DFT results

Within r²SCAN+rVV10, the polar Pca2₁ phase of Hf0.5Zr0.5O2 with 6.25 cat.% Ti ((111)-oriented film, ε = +1% (biaxial), one Hf15Zr15Ti2O64 special quasirandom structure, monodomain, x1 along the long cell axis, x3 along P referenced to fluorite) is found to have an e33^clamped-ion of 0.64 C m⁻², an internal-strain contribution to the piezoelectric constant e33 of -2.62 C m⁻² and an elastic constant C33 without internal-strain relaxation of 433 GPa.
Within PBE0-D3(BJ) on r²SCAN+rVV10 geometries, one triplet O2 molecule in hydrogenated amorphous silicon carbonitride (a-SiCN:H, 39 at.% H, Si36N22C28H54 cell) (at the diffusion bottleneck of one supercell, ring containing 13 Si, 10 C and 3 N, centred 1.84 Å from the nearest atom of the undistorted network, closest approach O···H 2.18 Å) (remark: not checked against measurements; the glass is a bond-switching model; the search can miss sites where the gas takes an electron or reacts) is found to have an E_a for permeation (highest transition state on the easiest route through the glass vs. the free gas) of 0.34 eV and an overall diffusion barrier along the optimal minimum-energy path (MEP) through the glass, referenced to the lowest-energy site of 0.54 eV.
Within a collision-limit estimate on ωB97M-V//PBE0-D3(BJ) with Lindemann falloff, the gas-phase reaction SiH3CH2CHCH2 → CH2CHCH2 + SiH3 (remark: not checked against measurements) is found to have an upper bound on the rate constant as log10(k/s⁻¹), 300 °C, 100 Pa N2 of -9.8.
Within transition-state theory on RPBE//r²SCAN+rVV10, the reaction SiH2Cl* → SiH2* + Cl* (decomposition of an adsorbed fragment; the group's Cl moves to a surface Si atom that is three or more bonds from its site, and its Si atom bonds to a surface Si atom that is two bonds from its site) at the two atoms of one dimer (Si-SiH2Cl and Si-Cl) on otherwise clean Si(001)-2×1 with one C atom at the nearest like top-layer site not bonded to the site (surface supercell of 2.36 nm²) (remark: r2SCAN+rVV10 missed its lab check on barriers; a state with two lone dangling bonds may have a lower, spin-polarized form) is found to have a log10(k/s⁻¹) at 400 °C of 5.2, a log10(k/s⁻¹) at 600 °C of 6.7, a log10(k/s⁻¹) at 800 °C of 7.7 and a log10(k/s⁻¹) at 1000 °C of 8.3.